Simulation summary

At the r2SCAN+rVV10 level, Ga2Ge2AsTe (space group P-3m1) shows a magnetic moment of 0.00 μB/atom.

According to r2SCAN+rVV10, Pb3SnTe4 (space group Pm-3m) has a formation enthalpy of -0.43 eV/atom.

According to r2SCAN meta-GGA, trigonal BiTa3O9 (space group P-3m1, #164) has a volume of 14.2 Å³ per atom.

According to r2SCANh, Ca4CuAsS3 (space group P63/mmc) has a calculated lowest direct bandgap of 2.25 eV, a calculated Eg (with SOC) of 0.78 eV and a mass density of 3.29 g/cm^3.